- Hf2Sb [I4/mmm, no. 139]: r2SCAN meta-GGA permittivity at 633 nm (ε1) 13, permittivity at 633 nm (ε2) 21